Task: estimate the transition-state theory on HSE06-D3(BJ)//r2SCAN+rVV10 result for the reaction O-H* + HfCpCl3 → O-HfCl3* + CpH (HfCpCl3 = trichloro(cyclopentadienyl)hafnium) on amorphous Al2O3 with 7.2 OH per nm² (1.11 nm² cell, gas at 10 Pa) (remark: r2SCAN+rVV10 missed its lab check on sticking probabilities; a higher saddle may lie on the way; includes a surface proton's move; one patch of a glass that a learned potential made; other bonds change too; the slab has a lower form; with estimated vibrations).
Answer: log10 of the rate constant of the reaction from the adsorbed state in s⁻¹ (250 °C) 0.9

Q: What does transition-state theory on HSE06-D3(BJ)//r2SCAN+rVV10 give for the reaction O-H* + HfCpCl3 → O-Hf(C5H5)Cl2* + HCl (HfCpCl3 = trichloro(cyclopentadienyl)hafnium) at a full inhibitor layer of acetic acid (bound by AcOH + OH* → C2H3O2* + H2O; 3.4 per nm²) on a-SiO2 (4.1 OH/nm²) (surface cell area 1.45 nm², p = 10 Pa) (remark: not checked against measurements; an unconfirmed saddle; one patch of a glass that a learned potential made; the slab has a lower form; with estimated vibrations)?
A: The log10 of the rate constant of the reaction from the adsorbed state in s⁻¹ (250 °C) is -3.0.

Q: What does transition-state theory on optB88-vdW//r2SCAN+rVV10 give for the reaction [C2H3O2]* + Ru(tmm)(CO)3 → [C2H3O2]Ru(tmm)(CO)2* + CO (Ru(tmm)(CO)3 = tricarbonyl(trimethylenemethane)ruthenium) at a full inhibitor layer of acetic acid (bound by AcOH + NH2* → C2H3O2* + NH3; 4.3 per nm²), less one molecule per cell, on non-crystalline Si3N4 with 4.3 surface NH2 and 4.3 surface NH per square nanometer (surface cell area 1.16 nm², p = 10 Pa) (remark: not checked against measurements; an unconfirmed saddle; its edge-sharing tetrahedra may be unusually reactive; one patch of a glass that a learned potential made; the slab has a lower form; with estimated vibrations)?
A: The log10 of the rate constant of the reaction from the adsorbed state in s⁻¹ (250 °C) is -2.2.

Q: What does transition-state theory on optB88-vdW//r2SCAN+rVV10 give for the reaction [C2H3O2]* + Hf(NEtMe)4 → NEtMe* + [C2H3O2]Hf(NEtMe)3* (Hf(NEtMe)4 = tetrakis(ethylmethylamido)hafnium) at a full inhibitor layer of acetic acid (bound by AcOH → C2H3O2* + ½ H2; 7.6 per nm²) on clean Ru(0001) surface (surface cell area 1.57 nm², p = 10 Pa) (remark: not checked against measurements; a surface atom is drawn up, over an unknown barrier; from a constrained structure, not a true saddle; with estimated vibrations)?
A: The log10 of the rate constant of the reaction from the adsorbed state in s⁻¹ (250 °C) is -49.8.

Task: estimate the transition-state theory on rev-vdW-DF2//r2SCAN+rVV10 result for the reaction Mo(NMe2)4 → Mo(NMe2)3* + NMe2* (Mo(NMe2)4 = tetrakis(dimethylamido)molybdenum) at a full inhibitor layer of acetylacetone (enol) (bound by Hacac → C5H7O2* + ½ H2; 2.7 per nm²) on clean W(110) surface (surface cell area 1.48 nm², p = 10 Pa) (remark: not checked against measurements; a structure isn't fully relaxed; from a constrained structure, not a true saddle; its electronic state is in doubt; the inhibitors move aside, over an unknown barrier; with estimated vibrations).
Answer: log10 of the rate constant of the reaction from the adsorbed state in s⁻¹ (250 °C) -47.4

Task: estimate the transition-state theory on HSE06-D3(BJ)//r2SCAN+rVV10 result for the reaction MoCl5 → MoCl4* + Cl* at a full inhibitor layer of trimethoxy(propyl)silane (bound by Si(nPr)(OMe)3 + H* → SiC5H13O2* + CH4O; 2.0 per nm²) on a-TiO2 (4.1 OH/nm²) (surface cell area 1.46 nm², p = 10 Pa) (remark: not checked against measurements; from a constrained structure, not a true saddle; one patch of a glass that a learned potential made; the true top may be higher; with estimated vibrations).
Answer: log10 of the rate constant of the reaction from the adsorbed state in s⁻¹ (400 °C) 13.1, log10 of the reverse rate constant in s⁻¹ (400 °C) 6.3 and log10 of the forward rate per site in s⁻¹, ignoring the reverse reaction (400 °C) 4.1

Q: What does transition-state theory on rev-vdW-DF2//r2SCAN+rVV10 give for the reaction O-[C5H13O2Si]* + Hf(NMe2)4 → O-Hf(NMe2)3* + [C5H13O2Si]NMe2* (Hf(NMe2)4 = tetrakis(dimethylamido)hafnium) at a full inhibitor layer of trimethoxy(propyl)silane (bound by Si(nPr)(OMe)3 + H* → SiC5H13O2* + CH4O; 2.5 per nm²), less one molecule per cell, on a-HfO2 (6.7 OH/nm²) (surface cell area 1.19 nm², p = 10 Pa) (remark: not checked against measurements; from a constrained structure, not a true saddle; one patch of a glass that a learned potential made; the true top may be higher; with estimated vibrations)?
A: The log10 of the rate constant of the reaction from the adsorbed state in s⁻¹ (250 °C) is -8.1.

Q: What does transition-state theory on HSE06-D3(BJ)//r2SCAN+rVV10 give for the reaction RuO3(OH)* + H2 → RuHO3* + H2O on hydroxylated monoclinic ZrO2(-111), with 4.5 bridging OH per nm², carrying the product of O-H* + RuO4 → O-RuO3(OH)* (surface cell area 1.33 nm², p = 10 Pa) (remark: not checked against measurements; with estimated vibrations)?
A: The log10 of the rate constant of the reaction from the adsorbed state in s⁻¹ (250 °C) is 1.6.

Q: What does transition-state theory on optB88-vdW//r2SCAN+rVV10 give for the reaction HfCp(NMe2)3 → Hf(C5H5)(NMe2)2* + NMe2* (HfCp(NMe2)3 = (cyclopentadienyl)tris(dimethylamido)hafnium) at a full inhibitor layer of 1-octanethiol (bound by OctSH → C8H17S* + ½ H2; 6.1 per nm²), less one molecule per cell, on clean Cu(111) surface (surface cell area 1.48 nm², p = 10 Pa) (remark: not checked against measurements; a lower path may exist; a surface atom is drawn up, over an unknown barrier; an inhibitor lifts off the surface, over an unknown barrier; from a constrained structure, not a true saddle; includes a rearrangement of the surface; the inhibitors move aside, over an unknown barrier; with estimated vibrations)?
A: The log10 of the rate constant of the reaction from the adsorbed state in s⁻¹ (250 °C) is -56.2.

Q: What does transition-state theory on HSE06-D3(BJ)//r2SCAN+rVV10 give for the reaction OH* + BuSH → SBu* + H2O (BuSH = butanethiol) on amorphous MoO3 with 4.1 OH per nm² (a model of molybdenum's native oxide) (1.46 nm² cell, gas at 10 Pa) (remark: r2SCAN+rVV10 missed its lab check on sticking probabilities; one patch of a glass that a learned potential made; with estimated vibrations)?
A: The log10 of the rate constant of the reaction from the adsorbed state in s⁻¹ (250 °C) is 5.5.